Crystal, Symmetry, System, Functional, Result
Mo4Cr, "I4/m, No. 87", "neutral Mo on the Cr site, supercell of 25 atoms", TM, average DOS within approximately ±0.4 eV of the Fermi level 0.695 states/eV per atom
Hf2ZrV2Se10, "C2/m, No. 12", -, BEEF-vdW, average DOS within approximately ±0.4 eV of the Fermi level 0.489 states/eV per atom; spin polarisation in the vicinity of the Fermi level 69.70 %; maximum spin magnetic moment on a single atom 1.291 Bohr magnetons